First-principles data

r2SCAN+SOC predicts that FeNi2 (Immm) has a magnetic anisotropy constant of 0.81 MJ/m³, a magnetic anisotropy energy of 0.056 meV per magnetic atom, a magnetic anisotropy field of 1.4 T, a magnetic hardness parameter of 0.68 and a bound on the energy product of 439 kJ/m³.
DFT-r2SCAN predicts that AuY₇S₅ (Cmcm, #63) has a field gradient Vzz (Au) of -19.9 ×10²¹ V/m², a field gradient's asymmetry (Au) of 0.82, a quadrupole coupling size (Au) of 263 MHz and a highest NQR line (Au) of 145 MHz.